## orthorhombic VIr, -1.5% axial strain in the [100] direction
LDA results
lowest zone-center optical phonon frequency (negative if imaginary): 126.2 cm^-1

## PdAu<sub>2</sub>In (P4/mmm)
LDA (VWN) results
average DOS within approximately ±0.2 eV of the Fermi level: 0.436 states/eV per atom
Fermi-surface average of v<sub>F</sub>: 6.841 10⁵ m/s